clean TiN(100), surface Ti atom (bonded to H and 5 N; 0.1 Å above the adsorbate-free surface's top heavy atom) beside the adsorbed product of the step SiH4 → SiH3* + H*, adsorbate coverage of 0.86 per nm² | PBEsol ΔSCF on r2SCAN+rVV10 geometries (remark: its lab check passed, but had no case like this; the program warned about the relaxation's electronic state; the product may have lower forms) | Ti 2p3/2 BE shift from the substrate signal: 0.12 eV
bare C54-phase TiSi<sub>2</sub>(001), surface Ti atom (bonded to 7 Si, and to Br of the adsorbate; level with the adsorbate-free surface's top heavy atom) beside adsorbed atomic Br, adsorbate coverage of 0.64 per nm² | r2SCAN ΔSCF on r2SCAN+rVV10 geometries (remark: its lab check passed, but had no case like this; the thin slab distorts; the surface is metastable, as it has a lower form; includes a rearrangement of the slab; a bond of the surface opens) | Ti 2p3/2 BE shift from the substrate signal: 0.66 eV | initial-state contribution to the Ti 2p3/2 core-level shift relative to the substrate peak: 1.02 eV | final-state contribution to the Ti 2p3/2 core-level shift relative to the substrate peak: -0.36 eV